Formula	Symmetry	Case	Theory	Remark	Result
AgK2Sb	Cmcm, orthorhombic	under uniaxial strain of -2.25% in the [100] direction	r²SCAN	-	elastic strain energy 2.128 meV/atom; uniaxial stress (+ tensile, − compressive) -0.902 GPa
PtSe2 (platinum diselenide)	R-3m, rhombohedral	pressurized to 1 GPa	HSE06+D3(BJ)	doubtful: the gap is so narrow that the bands may be crossed or inverted	calculated minimum vertical band gap 1.161 eV
GeSi4Sn	I-4m2, tetragonal	sheared by +1.2% between the [110] and [001] axes	HSE06	-	calculated bandgap energy 0.85 eV
TiSi3C4	P3m1	-	rSCAN	-	V/N 11.0 A^3/atom
Sn2Ge5Si	P3m1	+3% uniaxial strain along [0001], other dimensions held	r²SCAN	-	average distance from each atom to its closest neighbor 2.522 Å; shortest Sn–neighbor distance in the first coordination shell 2.584 Å; maximum distance from Sn to its first-shell neighbors 2.730 Å
B6MoSc2	P6/mmm, hexagonal	-	r²SCAN	without LO-TO splitting	highest optical phonon frequency at Γ 859 cm-1
beta-bismuth niobate	-	-	r²SCAN	-	mean clamped-ion dielectric constant 5.738; static refractive index n(0) averaged over directions 2.395
CrMn2Ni	Fm-3m	-	r²SCAN	doubtful	V/N 14.0 A^3/atom
S2Se2SnW	P-3m1, trigonal	-	rVV10	-	elastic stiffness c33 42.87 GPa; elastic stiffness c44 12.96 GPa; Poisson's ratio νH in the Hill approximation 0.263
Cs2Sr2PBi	P4mm	+3% biaxial strain in the (100) plane	mBEEF	-	elastic strain energy 8.354 meV/atom; mean biaxial stress (tension positive) 1.003 GPa
Ruddlesden-Popper F7K3Zn2	-	+2.4% (100) biaxial strain, out-of-plane dimension fixed	PET-MAD-S 1.6 (machine-learned potential)	-	elastic strain energy 6.893 meV/atom; mean biaxial stress (tension positive) 2.950 GPa
MgZn3SeTe3	R3m	-	PET-MAD-S 1.6+D3(BJ) (machine-learned potential)	-	lowest optical phonon frequency at Γ (imaginary shown as negative) 32.33 cm-1
FeIr7	Fm-3m	at 5 GPa	PBEsol+DMFT	not the ground state	largest local d moment surviving at long times in the paramagnet 1.426 μB; maximum instantaneous local moment of a d shell 2.263 μB; quasiparticle mass renormalization 1.468
CdMgSTe	Pmm2, orthorhombic	(100) biaxial strain, ε = -1.5%	HSE06	-	calculated bandgap energy 1.81 eV
HfZr3O8	P2/m	-	optB86b-vdW	doubtful	electron band mass 0.85 m0
Ag2Ga2LaSr	P-3m1, trigonal	under uniaxial strain of +2.4% in the [11-20] direction	r²SCAN	-	lowest optical phonon frequency at Γ (imaginary shown as negative) 67.03 cm-1
H2HfS	I4mm, tetragonal	in the HfSeH2 lattice	r²SCAN	-	average distance from each atom to its closest neighbor 2.128 Å; average distance from the S site to its 13 nearest neighbors 2.781 Å
CaLi2Sr3	P4/mmm, tetragonal	in the Sr3CaZn2 lattice	r²SCAN	-	electron-phonon resistivity at 300 K 24.8 uOhm cm
Al2AsGa3P4	R3m, rhombohedral	-	PET-MAD-S 1.6 (machine-learned potential)	-	G_Hill 46.50 GPa; VRH-averaged elastic modulus E 115.9 GPa; elastic stiffness c11 147.0 GPa; elastic stiffness c12 44.77 GPa; elastic stiffness c13 35.78 GPa; elastic stiffness c33 157.8 GPa
Br3I2NbRb2Se	Fmm2, orthorhombic	-	HISS	-	calculated bandgap energy 2.20 eV
AsLaRh	I41md, tetragonal	-	SevenNet-l3i5 (machine-learned potential)	-	formation energy per atom -1.18 eV atom⁻¹
Cd6S5Te	P3m1, trigonal	-	MS2	doubtful: it includes the strain energy of another functional's geometry	formation energy per atom -0.59 eV atom⁻¹
CdMgSe4Zn2	Pmm2, orthorhombic	-	r²SCAN	-	lowest optical phonon frequency at Γ (imaginary shown as negative) 42.51 cm-1; average κL at 300 K 7.135 W/m-K; average lattice thermal conductivity of the isotopically pure crystal at 300 K 7.399 W/m-K
Ag2SeTe2	C2/m, monoclinic	sheared by +1.2% between the [100] and [010] axes	r²SCAN	-	near-Fermi-level density of states (DOS, window half-width ≈ 0.2 eV) 0.535 states/eV per atom; elastic strain energy 0.040 meV/atom; σ_shear 0.051 GPa
SSe3Sr4	Pmmm, orthorhombic	-	r²SCAN	-	V/N 30.0 A^3/atom
Br6K2LaRb	R3, rhombohedral	(0001) biaxial strain, ε = +0.5%	HSE06	-	calculated bandgap energy 5.74 eV
CsLaTe2	R3m, rhombohedral	-	vdW-DF3-opt1	-	V/N 42.0 A^3/atom
CrNi5	Cmmm, orthorhombic	-	r²SCAN	doubtful	V/N 10.8 A^3/atom
NbTe2 (niobium ditelluride)	R3m, rhombohedral	-	rVV10	-	near-Fermi-level density of states (DOS, window half-width ≈ 0.2 eV) 1.025 states/eV per atom; mean Fermi velocity ⟨vF⟩ 2.359 10⁵ m/s
Se4Sr	Cmmm, orthorhombic	-	HSE06	doubtful: it relaxed to a cell whose proportions differ from the given one's by over 8%	V/N 30.4 A^3/atom
InGaSTe	P-3m1	-0.5% biaxial strain in the (0001) plane	r²SCAN+D3(BJ)	-	elastic strain energy 0.382 meV/atom; mean biaxial stress (tension positive) -0.440 GPa
ZnZrO3 (zinc zirconate)	R-3, rhombohedral	-	r²SCAN+rVV10	-	calculated bandgap energy 4.46 eV